Simulation summary

optB88-vdW+U run on CaZnS2 (space group Pmmn) finished: mean electron effective mass = 0.49 electron masses
PBEsol+D3(BJ) run on Cs2HgClBr3 (space group Immm) finished: mean electron effective mass = 0.56 electron masses
vdW-DF run on Sr6Si2SO (space group C2/m) finished: mean electron effective mass = 0.18 electron masses
rev-vdW-DF2 run on Mg2HgSe3 (space group Cc) finished: mean electron effective mass = 0.14 electron masses
optB88-vdW run on SrLaCuSe3 (space group P21/m) finished: mean electron effective mass = 0.54 electron masses
r²SCAN+rVV10 run on GaVO4 (space group Cmcm) (remark: doubtful) finished: mean electron effective mass = 3.29 electron masses
LAK run on Ca4Cu3AgTe4F4 (space group I-42m) (remark: doubtful) finished: mean electron effective mass = 0.29 electron masses
r²SCAN+D3(BJ)-ATM run on LaZrSbO6 (space group P312) finished: mean electron effective mass = 0.59 electron masses
r²SCAN+D3(BJ)+SOC run on WMo2S6 (space group Cm), two-dimensional structure, 4 layers finished: mean electron effective mass = 0.39 electron masses
DFT-r2SCAN run on Li3AgLu4Te8 (space group P-3m1) (remark: doubtful) finished: mean electron effective mass = 0.48 electron masses
DFT-PBEsol run on Ba2SH2 (space group P-3m1) finished: mean electron effective mass = 0.68 electron masses
DFT-HSE06 run on Ca3MgNb2N6 (space group P1) finished: mean electron effective mass = 0.87 electron masses
PBEsol+D3(BJ) run on AgBC4P2N2 (space group Cmm2) finished: mean electron effective mass = 2.69 electron masses
HSEsol run on MgTl2SiTe3Se (space group Cm) finished: mean electron effective mass = 0.33 electron masses
DFT-PBEsol run on CdSiSb2 (space group I-42d) (remark: doubtful: the gap is so narrow that the bands may be inverted) finished: mean electron effective mass = 0.02 electron masses
DFT-r2SCAN run on Ge2BiSbSe5 (space group Cm) finished: mean electron effective mass = 0.16 electron masses
DFT-PBEsol run on CdPbTa2O7 (space group Imma) finished: mean electron effective mass = 0.76 electron masses
DFT-r2SCAN run on NaLi5Te2F2 (space group I4/mmm) (remark: doubtful) finished: mean electron effective mass = 0.48 electron masses
DFT-HSE06 run on Mg4Pb4TeS3Se4 (space group P1) finished: mean electron effective mass = 0.42 electron masses
rVV10 run on SiSbSe3 (space group R-3) (remark: doubtful: the gap is so narrow that the bands may be inverted) finished: mean electron effective mass = 0.11 electron masses
DFT-PBEsol run on Ag4Cd2SiGeS8 (space group Pm) finished: mean electron effective mass = 0.15 electron masses
TASK run on SrCaGe (space group P4/nmm) finished: mean electron effective mass = 0.45 electron masses
DFT-r2SCAN run on KSrSb (space group P6_3/mmc) finished: mean electron effective mass = 0.33 electron masses
DFT-PBEsol run on MgAsTe2Br (space group C2/m) finished: mean electron effective mass = 0.22 electron masses